Calculated properties

Compound & System & Functional & Remark & Result \\
\hline
H interstitial close to the Si(001)/SiO2 interface & 0.5 Å from interface 1 into the Si, q = +1: bonded to 1 O, q = -1: bonded to 1 Si & HISS & one site in one model; its depth differs with its charge; the same calculation in HSE06 missed its lab check & thermodynamic transition level ε(+1/0) relative to the Si valence band maximum 0.79 eV; thermodynamic transition level ε(0/-1) relative to the Si valence band maximum 1.19 eV \\
Hf on Si's site near the interface of HfO2 on Si(001) & 1.3 Å into the Si from interface 2, the lower (001) face of Si against HfO2, at a site bonded to 4 Si & TASK & one site in one model; includes a wider rearrangement of the stack; not converged with the cell's size; its depth differs with its charge & thermodynamic transition level ε(+2/0) relative to the Si valence band maximum 0.32 eV \\